{"formula": "TiIrBi", "sg": "F-43m", "xc": "DSH", "computed smallest direct gap [eV]": 0.996}
{"formula": "orthorhombic BeSiN2", "sg": "Pna21", "case": "at 2.5 GPa", "xc": "r²SCAN", "computed smallest direct gap [eV]": 5.955}